Formula; Space group; Case; experiment; Theory; Remark; Result
AlB2P3; P3m1; (11-20) surface, 8.5 Å film; -; DFT-PBEsol; -; E_vac − E_CBM 4.8 eV
Na2AgSn; P63/mmc; -; -; DFT-PBE; -; volume 27 A^3/atom
monoclinic SnNbS₄; P2/m; two-dimensional crystal, 2 monolayers; -; rev-vdW-DF2; -; D(E) averaged from about 0.2 eV below to about 0.2 eV above EF 0.415 states/eV per atom
orthorhombic HfSiO₄; Cmmm; Zr substituting for Hf (Zr_Hf), 1 out of 4; undoped HfSiO4 (amorphous): band gap = 6.0 eV; DFT-r2SCAN; -; "calculated widest DOS gap near the Fermi level EF 2.304 eV; calculated energy gap between occupied and unoccupied states 2.304 eV"
monoclinic Sb₄Se₃Te₃; Pm; two-dimensional crystal, 2 monolayers; -; PBE+D3(BJ); -; "average nearest-neighbor distance ⟨dNN⟩ 2.781 Å; thickness t measured between outermost atomic centres 24.24 Å; mean layer spacing 12.38 Å"
hexagonal NaGeN; P6₃mc; (112̄0) facet, 6.2 Å thick film; -; PET-OMat-S (machine-learned potential); -; specific surface energy 0.7 J/m2
SrCa2F6; Immm; (110) surface, 13.0 Å film; -; DFT-PBE; -; valence band maximum below the vacuum level 7.9 eV
trigonal Al₃InSc₂N₆; P31m; O substituting for N (O_N) (next to 3 Al and 1 In), 1 out of 18; -; DFT-PBE; doubtful: it includes the strain energy of another functional's geometry; substitutional energy -1.3 eV